First-principles data

With B3LYP-D4/C-PCM with no outer waters, we obtain for aqueous [TiBr(OH)3(H2O)2] (distorted octahedral, singlet) a d(Ti–Br) of 2.701 Å, a shortest distance from Ti to a coordinated hydroxide oxygen of 1.812 Å, a Ti–OH bond length (max) of 1.848 Å, a min. Ti–water bond length of 2.231 Å and a largest Ti–Ow bond distance of 2.240 Å.